Simulation summary

Formula	Space group	System	Theory	Remark	Result
HfLaN2	R-3m	-	r2SCAN	-	B_0 195 GPa
Ag5F12Zn2	C2/m	-	r2SCAN	-	principal component of the electric field gradient at the zinc site -1.99 ×10²¹ V/m²; quadrupole asymmetry parameter for zinc 0.48; magnitude of C_Q(Zn) 5.88 MHz; frequency of the uppermost Zn NQR line 1.69 MHz
BaPtSr2	Cc	-	r2SCAN	-	total DOS at the Fermi energy calculated with SOC 0.71 per eV per atom
Se2Zr	P6_3mc	-	r2SCAN+rVV10	-	B_0 33 GPa
CeNa2O4Sr	P2/m	-	r2SCAN	-	energy above the convex hull 30 meV atom⁻¹; atomization energy per atom 5.13 eV per atom; density ρ 4.62 g/cm^3
Li2MgN2H2	Pbcn	-	r2SCAN with spin–orbit coupling	-	magnitude of the valence-band spin splitting 0.00 meV; valence-band spin-splitting strength α_v 0.00 eV Å; spin splitting Δ_CB 0.00 meV; conduction-band spin-splitting coefficient α 0.00 eV Å
BaPt2SnSb	P21/m	-	r2SCAN	-	total DOS at the Fermi energy calculated with SOC 0.44 per eV per atom
Ru2ScY	Fm-3m	-	r2SCAN	-	R(450 nm) 37 %; R(550 nm) 45 %; R(633 nm) 38 %; R(650 nm) 37 %
B2Na4O5	C2/c	-	r2SCAN	-	mean net atomic charge of Na from Bader analysis 0.87 e; mean net atomic charge of B from Bader analysis 2.39 e; mean net atomic charge of O from Bader analysis -1.65 e
C14H13AgF6N5P	P-1	-	r2SCAN+rVV10	-	heat of formation -0.5 eV per atom
Li2LaPrO2Te2	P4mm	-	r2SCAN	4f levels left out	calculated VBM–CBM gap 2.4 eV
C8H8Br2N2O3	Cc	-	r2SCAN+rVV10	-	effective electron mass at 9° to the [10−1] direction 6.1 m₀; effective electron mass at 13° to the [101] direction 26 m₀
Ir5NiRu4	P4/mmm	Ir-193 Moessbauer spectrometry	r2SCAN	-	site-averaged isomer shift δ_IS (rel. to Ir metal) 0.74 mm/s
Bi2Na3S6Tb	C2/m	-	r2SCAN	-	m_e* along b 0.42 m₀; electron m* (∥ a) 0.42 m₀; effective mass of electrons along the ab-plane normal 24 m₀
GeLa8S4Se3	R-3m	-	r2SCAN+rVV10	-	mean La Bader volume 23.1 Å^3; mean Ge Bader volume 34.8 Å^3; mean Se Bader volume 32.6 Å^3; mean S Bader volume 28.7 Å^3
Cu2SSe3	Pm	-	r2SCAN	-	lightness (L*) 57; colour parameter a* 1; b* value -14; C* value in CIELAB color space 14
La3PdAu3	Imm2	-	r2SCAN	-	PDOS(E_F) of lanthanum 5d orbitals per eV per atom of La 1.08; PDOS(E_F) of lanthanum 4f orbitals per eV per atom of La 0.11; PDOS(E_F) of palladium 4d orbitals per eV per atom of Pd 0.11; PDOS(E_F) of gold 5d orbitals per eV per atom of Au 0.048
RbNp2Cl7	Cmmm	-	r2SCAN+rVV10	-	m(Np) 3.68 Bohr magnetons
B2O5Te	C2/c	-	r2SCAN+rVV10	-	hole effective mass m_h* at 14° to the [101] axis 5.9 m₀; m_h* (∥ b) 11 m₀; hole effective mass m_h* at 16° to the [10−1] axis 13 m₀
Hf6Rh5Zn	Immm	-	r2SCAN	-	mean net atomic charge of Hf from Bader analysis 1.57 e; mean net atomic charge of Rh from Bader analysis -1.74 e; mean net atomic charge of Zn from Bader analysis -0.72 e
Rh2VW	P4/mmm	-	r2SCAN	metallic, and in good metals electrons carry most of the heat	Pugh's ductility index (B/G) 2.24; longitudinal acoustic velocity 5.91 km/s; sound velocity v_T (shear mode) 3.13 km/s; mean sound speed 3.50 km/s; Debye temperature 432 K; κ_min 1.2 W/(m K)
Cl6NiU	C2/m	-	r2SCAN+U+rVV10	-	net magnetic moment μ 0.0 Bohr magnetons per atom
CrO6SnSr2	C2/m	-	r2SCAN+U	-	onset of opposite-spin states below the top of the valence band 0.60 eV; width of the fully spin-polarized energy window above the CBM 1.60 eV
CrO4Sb	P2_1/c	-	r2SCAN+U	-	heat of formation -2.0 eV per atom
F6TiZn	R-3	-	r2SCAN	-	energy offset between the first and second valence bands 0.00 eV
Ba2O8OsU	P-1	-	r2SCAN	-	5d orbital population per Os atom (occupied states) 5.1; Os 5d-band center vs. VBM (occupied states) -5.29 eV; 2p orbital population per O atom (occupied states) 4.8; O 2p-band center vs. VBM (occupied states) -3.46 eV
AgAs2Sm	P4/nmm	-	r2SCAN	-	resistivity–mean free path product along the worst axis 382 ×10⁻¹⁶ Ω m²
Al5Au2La	Immm	-	r2SCAN	-	principal component of the electric field gradient at the lanthanum site 11.6 ×10²¹ V/m²; quadrupole asymmetry parameter for lanthanum 0.24; magnitude of C_Q(La) 57.6 MHz; frequency of the uppermost La NQR line 12.3 MHz
Sn4AsTe2S	P2/m	-	r2SCAN+rVV10	-	PDOS(E_F) of tin 5s orbitals per eV per atom of Sn 0.15; PDOS(E_F) of tin 5p orbitals per eV per atom of Sn 0.16; PDOS(E_F) of arsenic 4s orbitals per eV per atom of As 0.025; PDOS(E_F) of arsenic 4p orbitals per eV per atom of As 0.48; PDOS(E_F) of tellurium 5s orbitals per eV per atom of Te 0.017; PDOS(E_F) of tellurium 5p orbitals per eV per atom of Te 0.31
Ga5La4Sc	P4/mmm	-	r2SCAN	-	Ga–Ga nearest-neighbor distance 2.83 angstrom; Sc–Ga nearest-neighbor distance 2.94 angstrom; La–Ga nearest-neighbor distance 3.23 angstrom
wolframite-type MoNiO4	P2/c	-	r2SCAN+U	-	mean Ni Bader volume 8.6 Å^3; mean Mo Bader volume 8.6 Å^3; mean O Bader volume 11.6 Å^3
HNdO11S3	P2_1/c	-	r2SCAN	4f levels left out	energy above the convex hull 0.0 meV atom⁻¹; density ρ 3.16 g/cm^3